Simulation summary

Within HSE06 on r²SCAN geometries, a Zn atom (neighbours O at 1.94, 1.96 and 2.02 Å; nearest metal Zn at 2.54 Å; 2.83 Å from the defect) at an O vacancy holding one H (charge 0; as H on metal; the missing O was bonded to 2 Ga and 1 Zn; nearest metals Ga at 1.9 Å, Ga at 2.1 Å, Zn at 2.5 Å, Zn at 2.8 Å and Zn at 2.8 Å) in amorphous Ga-Zn oxide (Ga:Zn = 1:5) (remark: not checked against measurements; a learned potential made the glass; it may ionize in a larger cell; the isotropic part lacks core polarization; this form is never the stable one in HSE06) is found to have a zinc-67 isotropic hyperfine constant of 214 MHz, a principal ⁶⁷Zn HFCC (smallest in magnitude) of 200 MHz, an intermediate-magnitude principal value of the ⁶⁷Zn hyperfine tensor of 205 MHz and a zinc-67 principal hyperfine parameter A of largest magnitude of 236 MHz. A Zn atom (neighbours O at 1.91, 1.94, 2.02 and 2.12 Å; nearest metal Ga at 2.81 Å; 6.9 Å from the defect) at an O vacancy holding one H (charge 0; as H on metal; the missing O was bonded to 1 Ga and 2 Zn; nearest metals Ga at 1.7 Å, Zn at 2.8 Å, Zn at 2.8 Å, In at 3.0 Å and In at 3.6 Å) in amorphous InGaZnO4 of low density (4.75 g/cm³) was studied in LAK on r²SCAN geometries (remark: not checked against measurements; a learned potential made the glass; the isotropic part lacks core polarization; this form is never the stable one in HSE06), where its zinc-67 isotropic hyperfine constant equals 17.6 MHz, its principal ⁶⁷Zn HFCC (smallest in magnitude) equals 16.0 MHz, its intermediate-magnitude principal value of the ⁶⁷Zn hyperfine tensor equals 16.9 MHz and its zinc-67 principal hyperfine parameter A of largest magnitude equals 19.8 MHz.